First-principles data

- Sr2NiWO6 (I4/m): DFT-PBE net magnetization 0.20 μB per atom
- Mo₂ReS₆ (P3m1, No. 156), at 1.5 GPa: r2SCAN+rVV10 (remark: doubtful) net magnetization 0.11 μB per atom
- KNaCo₄Se₄ (C2/m, No. 12): DFT (r2SCAN) net magnetization 0.86 μB per atom
- Pb3SnRu2O9 (P4/mmm): r2SCAN+rVV10 net magnetization 0.27 μB per atom
- Mg₂Mn₃O₅ (C2/m, No. 12): DFT (r2SCAN) net magnetization 0.00 μB per atom
- PdNi₉Al₂ (P4/mmm, No. 123), ε_biax = -3% in the (001) plane: rSCAN (remark: doubtful) net magnetization 0.32 μB per atom
- TiNbO₄ (I4̄m2, No. 119), ε_biax = +3.6% in the (001) plane, all other strains zero: DFT-PBE net magnetization 0.11 μB per atom
- CoZnTe₂ (P4̄m2, No. 115), using the MnZnTe₂ cell parameters: DFT-PBEsol net magnetization 0.00 μB per atom